Calculated properties

Task: estimate the DFT-r2SCAN result for an ordered alloy formed by replacing 1 out of every 16 Ge atoms with Se in germanium (Fd-3m, cubic) (neutral Ge15Se supercell, space group F-43m, uniaxial tension along [111], all other stress components relaxed).
Answer: strain energy (at 15% tensile strain) 120.6 meV/atom, strain energy (at 16.2% tensile strain) 138.2 meV/atom, strain energy (at 17.5% tensile strain) 156.1 meV/atom, strain energy (at 20% tensile strain) 191.8 meV/atom and strain energy (at 22.5% tensile strain) 225.0 meV/atom

Q: What does DFT-PBEsol give for tetragonal (P42/nmc) HfO2 with La on 6.25% of the cation sites and V on 6.25% of the cation sites (stress-free, one quasi-random Hf28La2V2O64 cell) (remark: not checked against measurements; the tetragonal cell is distorted, and is tetragonal only on average; the cell is held, and may deform if free)?
A: The mean optical permittivity is 5.29.

Q: What does DFT-r2SCAN give for N on S's site next to Re on Mo's site in 2H-MoS2 (P63/mmc) (2H polytype, at the measured lattice, charge 0)?
A: The Bader charge of S (mean over 2 atoms 4.0 Å from the defect's centre) is -0.64 e and the Bader charge of Mo (one atom 4.0 Å from the defect's centre) is 1.27 e.

Q: What does DFT-r2SCAN give for a Zn atom (bonded to 4 O; 2.40 Å from the defect) at interstitial H (charge -1; as a hydroxyl; nearest metals Zn at 2.4 Å, Zn at 2.5 Å, Ga at 2.6 Å, Zn at 2.7 Å and Ga at 3.2 Å) in Ga-Zn-O in the amorphous phase (Ga:Zn at. ratio 1:2) (remark: not checked against measurements; a learned potential made the glass; the structure isn't a minimum in HSE06; metals trap two of the electrons, and in HSE06 such forms are almost never as stable as charge +1; includes a lasting rearrangement of the glass; without the cell's charged background, about 0.2 eV higher per unit of positive charge; with the core hole its sign may differ)?
A: The initial-state Zn 1s binding-energy shift (relative to its element's mean in the defect-free film) is 0.02 eV and the initial-state Zn 1s binding-energy shift (relative to the same atom without the defect) is 0.67 eV.